HSE predicts that a neutral rhodium monovacancy (V_Rh) in RuRh2 (I4/mmm) (periodic cell with 27 atoms) has a density of states N(E) averaged over approximately EF ± 0.4 eV of 0.801 states/eV per atom.
r2SCAN+SOC gives substitutional magnesium on the strontium site (Mg_Sr) in BaSrPtZn (R3m) (1 in every 7 substituted) a density of states N(E) averaged over approximately EF ± 0.4 eV of 0.681 states/eV per atom.
GGA-PBEsol predicts that TiAuAl2 (P4/mmm) has a density of states N(E) averaged over approximately EF ± 0.4 eV of 0.475 states/eV per atom.
r²SCAN gives Zr2PtGe2 (P4/mbm) (remark: doubtful: the average over energy may be far from the value at the Fermi level itself, and can even change the other way) a density of states N(E) averaged over approximately EF ± 0.4 eV of 0.442 states/eV per atom.
GGA-PBEsol predicts that a neutral Ga vacancy (site 3 of 5) in Y3TiGa12 (P4/mmm) (32-atom cell) has a density of states N(E) averaged over approximately EF ± 0.4 eV of 0.409 states/eV per atom.
HSE gives Sc2Pd9Te (P4/mmm) a density of states N(E) averaged over approximately EF ± 0.4 eV of 0.376 states/eV per atom.
optB86b-vdW predicts that Pd4Cu (Fmmm) has a density of states N(E) averaged over approximately EF ± 0.4 eV of 1.403 states/eV per atom.
r2SCAN+SOC gives a neutral silver monovacancy (V_Ag) in Ca5Ag (C2/m) (periodic cell with 36 atoms) a density of states N(E) averaged over approximately EF ± 0.4 eV of 1.028 states/eV per atom.
OFR2 predicts that Zr substituting for Ta in D022 TaAl3 (I4/mmm) (20% Zr) has a density of states N(E) averaged over approximately EF ± 0.4 eV of 0.222 states/eV per atom.
HISS gives Ti2Ni (Fd-3m) a density of states N(E) averaged over approximately EF ± 0.4 eV of 0.235 states/eV per atom.
HISS gives Sc2Co3Pt (P63/mmc) a density of states N(E) averaged over approximately EF ± 0.4 eV of 0.374 states/eV per atom, an electron spin polarization in an energy window around EF of -17.62 % and a maximum site-projected spin moment of 1.855 μ_B.
PBEsol+U predicts that a neutral Ir-on-Sc antisite in Sc2IrCrO8 (Cmmm) (24-atom cell) has a density of states N(E) averaged over approximately EF ± 0.4 eV of 0.495 states/eV per atom, an electron spin polarization in an energy window around EF of 12.79 %, a net spin magnetic moment per cell of 4.531 μ_B and a maximum site-projected spin moment of 2.329 μ_B.
vdW-DF-C09 predicts that a neutral zirconium monovacancy (V_Zr) in Hf2ZrIrAu2Al3 (Amm2) (periodic cell with 36 atoms) has a density of states N(E) averaged over approximately EF ± 0.4 eV of 0.594 states/eV per atom.
HSE12 predicts that substitutional arsenic on the antimony site (As_Sb) in La2Au4Ga3Sb (P-4m2) (1 in every 4 substituted) has a density of states N(E) averaged over approximately EF ± 0.4 eV of 0.377 states/eV per atom.
r²SCAN predicts that Ag14SnGe (Amm2) has a density of states N(E) averaged over approximately EF ± 0.4 eV of 0.279 states/eV per atom.
r2SCAN+rVV10+SOC predicts that AuCu3In (C2/c) has a density of states N(E) averaged over approximately EF ± 0.4 eV of 0.268 states/eV per atom.
optB88-vdW gives a neutral Sb vacancy (site 3 of 3) in AgSn2Sb3 (Cc) (36-atom cell) a density of states N(E) averaged over approximately EF ± 0.4 eV of 0.250 states/eV per atom.
GGA-PBEsol predicts that ordered Ta0.75Nb0.25Fe3 (Im-3m) has a density of states N(E) averaged over approximately EF ± 0.4 eV of 1.215 states/eV per atom, an electron spin polarization in an energy window around EF of -33.20 %, a maximum site-projected spin moment of 1.030 μ_B, a magnetocrystalline anisotropy energy E_MCA (positive favors an easy axis) of 0.000 meV per atom, a MCA energy density (+ easy axis, − easy plane) of 0.000 MJ/m³ and an orbital magnetic moment of the most magnetic element of 0.046 μ_B.
r²SCAN predicts that Rh3NiB2 (C2/m) has a density of states N(E) averaged over approximately EF ± 0.4 eV of 0.573 states/eV per atom.
vdW-DF-cx gives Au substituting for W in hexagonal WC (P-6m2) (1 in 18) a density of states N(E) averaged over approximately EF ± 0.4 eV of 0.224 states/eV per atom.
r²SCAN predicts that substitutional titanium on the chromium site (Ti_Cr) in breathing pyrochlore CuInCr4S8 (1 in every 8 substituted) has a density of states N(E) averaged over approximately EF ± 0.4 eV of 0.129 states/eV per atom, an electron spin polarization in an energy window around EF of -56.69 %, a net spin magnetic moment per cell of 20 μ_B and a maximum site-projected spin moment of 3.007 μ_B.
r²SCAN gives the neutral silicon self-interstitial (Si_i) in La2CoSi (R3m) (periodic cell with 28 atoms) a density of states N(E) averaged over approximately EF ± 0.4 eV of 1.040 states/eV per atom.
GGA-PBEsol gives HfNbCS (P-6m2) a density of states N(E) averaged over approximately EF ± 0.4 eV of 0.341 states/eV per atom.
GGA-PBEsol predicts that MgY2Sn9 (P4/mmm) has a density of states N(E) averaged over approximately EF ± 0.4 eV of 0.467 states/eV per atom.
r²SCAN gives Ag12Al5Ga (P-62m) a density of states N(E) averaged over approximately EF ± 0.4 eV of 0.262 states/eV per atom and an Ag2Al–Ag2Ga mixing energy (P-62m endmembers as reference) of 1.273 meV per atom.
HSE gives substitutional lutetium on the yttrium site (Lu_Y) (12-fold site) in Y3Cu4Si4 (C2/m) (1 in every 9 substituted) a density of states N(E) averaged over approximately EF ± 0.4 eV of 0.180 states/eV per atom.
HSE12 gives Ta2NbN3 (P63/mmc) a density of states N(E) averaged over approximately EF ± 0.4 eV of 0.179 states/eV per atom.
r2SCAN+rVV10 gives substitutional carbon on the nitrogen site (C_N) (site 2 of 2) in Ti4N3 (I4/mmm) (x_C = 6.67%) a density of states N(E) averaged over approximately EF ± 0.4 eV of 0.530 states/eV per atom.
MS0 predicts that substitutional barium on the strontium site (Ba_Sr) in SrY2Al9 (R-3m) (1 in every 4 substituted) has a density of states N(E) averaged over approximately EF ± 0.4 eV of 0.405 states/eV per atom.
HSE gives ZrSc7Si (Fmm2) a density of states N(E) averaged over approximately EF ± 0.4 eV of 1.019 states/eV per atom and a Sc8Si–Zr8Si mixing energy (I4/mmm endmembers as reference) of -6.632 meV per atom.
HSE gives Pd substituting for Au in Ba2MgAu6Si (R-3m) (1 in 18) a density of states N(E) averaged over approximately EF ± 0.4 eV of 0.367 states/eV per atom.
r2SCAN+SOC gives Zr4Ta2C5 (C2/m) a density of states N(E) averaged over approximately EF ± 0.4 eV of 0.276 states/eV per atom.